1. ScCu$_2$Zn$_2$Ga$_2$ (C2/m, #12): r2SCAN reflectivity (450 nm) 55 %, reflectivity (550 nm) 57 %, reflectivity (633 nm) 59 %, reflectivity (650 nm) 59 %